Simulation summary

Task: estimate the rigid-ion Morse (force field) result for BaCaZr₂O₆(100) in Imm2 (t_film = 11.7 Å).
Answer: E_surf 1.86 J m⁻²